DFT results

- MgRuCoSi (space group F-43m): DFT-LDA calculated band gap 0.0 eV
- TiW3 (space group Cmcm): DFT (PBEsol) calculated band gap 0.0 eV